{"compound": "tetragonal IrRhGe₄", "space_group": "P4/mmm, tetragonal", "system": "on the lattice of IrRhSn4", "method": "r²SCAN", "average distance from each atom to its closest neighbor [angstrom]": 2.736, "mean bond length between the Ge site and its 4 nearest neighbours [angstrom]": 2.755}